crystal	symmetry	system	method	result	measured
AlN(10-10) slab	-	8.1 Å film	HSE06@PBE	calculated bandgap energy 3.77 eV	bulk AlN (2H, P63mc): band gap = 6.2 eV (direct)
In6Se5S	Cm	sheet, 1 layer	MACE-MPA-0+D3(BJ) (machine-learned potential)	formation energy from the elements -0.46 eV/atom	-